Calculated properties

crystal & system & method & remark & electron affinity (EA) [eV] \\
\hline
Al4TeSeS2 & freestanding sheet & DFT (PBEsol) & doubtful & 4.10 \\
SnZnS2 & freestanding sheet, in the SnZnSe2 lattice & DFT (PBEsol) & doubtful & 4.90 \\
germanium monophosphide (GeP) & freestanding sheet, isotropic in-plane strain of +1% & DFT (PBEsol) & - & 4.12 \\
titanium nitride iodide (TiNI) & freestanding sheet, uniaxially strained by +1% along a shortest lattice vector & MS2 & - & 5.37 \\
Sb2SeTe2 & freestanding sheet & DFT (LDA) & doubtful & 4.82 \\
PtSSe & freestanding sheet, isotropic in-plane strain of +2% & MS2 & doubtful & 4.86 \\
BiSbS3 & sheet, on the lattice of BiSbSe3 & DFT (PBE) & doubtful & 5.75 \\
W2MoS5Se & freestanding sheet, uniaxially strained by +0.5% along a shortest lattice vector & HSE06@PBE & doubtful & 3.69 \\
chromium oxide bromide (CrOBr) & freestanding sheet & DFT (PBEsol) & - & 4.65 \\
Bi4SeTe5 & freestanding sheet, uniaxially strained by -1% along a shortest lattice vector & PBEsol+D3 & doubtful & 4.69 \\
aluminium nitride (AlN) & freestanding sheet & revPBE+D3(BJ) & - & 2.10 \\
WMo2S4TeSe & freestanding sheet, isotropic in-plane strain of -3% & DFT (PBE) & doubtful & 3.42 \\
GeBi2Te4 & freestanding sheet & PW91 & - & 4.01 \\
GST-124 (GeSb2Te4) & freestanding sheet, isotropic in-plane strain of +2% & DFT (PBE) & doubtful & 4.55 \\
Ti2SSe3 & freestanding sheet, in the Sn2SSe3 lattice & DFT (PBEsol) & - & 5.32 \\
MnBi2Te4 & freestanding sheet & hybrid DFT (HSE06) & - & 3.93 \\
Zn2PBr & sheet, +1.5% uniaxial strain along a shortest lattice vector & HSE06@PBE & doubtful & 3.63 \\
zirconium disulphide (ZrS2) & freestanding sheet, isotropic in-plane strain of +1.5% & DFT (PBE) & - & 5.88 \\
moly disulfide (MoS2) & freestanding sheet, isotropic in-plane strain of +2% & DFT (PBE) & - & 4.57 \\
SnScSbTe4 & sheet & revTPSS & doubtful & 5.02 \\
potassium iodide (KI) & freestanding sheet & DFT (LDA) & - & 1.87 \\
ZnTeO4 & freestanding sheet & HSE06@PBE & - & 5.79 \\
indium monobromide (InBr) & freestanding sheet & DFT (LDA) & - & 2.68 \\
In2SeS & freestanding sheet, isotropic in-plane strain of -1.2% & hybrid DFT (HSE06) & doubtful & 3.95 \\
VSeTe & freestanding sheet, uniaxially strained by +2% along a shortest lattice vector & DFT (PBE) & - & 5.03 \\
ZnBi2Te4 & freestanding sheet & revPBE & - & 4.35 \\
SnPbSSe & freestanding sheet & DFT (LDA) & doubtful: the k-points may have missed a band edge, or a crossing of bands & 3.04 \\
H3OBr & freestanding sheet & WC & - & 0.60 \\
Hf2SnS3Se3 & freestanding sheet & SCAN & doubtful & 5.52 \\
HfBr2 & sheet & DFT (r2SCAN) & - & 3.40 \\
WMoS2Te2 & freestanding sheet, isotropic in-plane strain of +4.8% & DFT (r2SCAN) & - & 4.55 \\
LaOBiS2 & sheet, +3% biaxial strain in its plane & DFT (PBEsol) & - & 4.60 \\